With HSE06, we obtain for cubic Cu₃N a calculated smallest direct gap of 1.688 eV. In the lab, Cu3N (Pm-3m) shows a smallest direct gap of 2.21 eV (film, deposited in pure N2 at 3.5 Pa, Tauc plot).
With PET-OMat-S (machine-learned potential), we obtain for Ba₂Cu₄Sn₃Bi (P4̄m2) (remark: without LO-TO splitting) a top optical phonon of 154 cm⁻¹.
With PBEsol, we obtain for Si₃GeC₂ (Cmc2₁) (+1% uniaxial strain along [100]) a calculated smallest direct gap of 1.364 eV.
Calculations on Rb3NbO4 (I-42m) (+4.5% biaxial strain in the (100) plane) with SevenNet-l3i5+D3(BJ) (machine-learned potential) yield a volume of 24.9 Å³ per atom.